compound & space group & theory & calculated VBM–CBM gap [eV] \\
\hline
Zn₂HgMg₃S₆ & Cm, monoclinic & GW (G₀W₀@r²SCAN) & 3.26 \\